Computed values

Compound  Space group  Theory  Result
Ta₃Sr₂KO₉  P4/mmm  r²SCAN  width of the transparency window above the lowest plasmon 2.94 eV; energy width of the hyperbolic regime 0.00 eV; CIELAB chroma 77; lightness in CIE L*a*b* colour space 47; color coordinate a* 64; CIE 1976 colour parameter b* 43
K₂Cu₃Se₄O₁₂  P1̄  r2SCAN+U  maximum on-site magnetic moment 0.71 Bohr magnetons; volume magnetization μ0M 0.00 T; energetic preference for ferromagnetism over the lowest-lying alternative ordering -15 meV per magnetic atom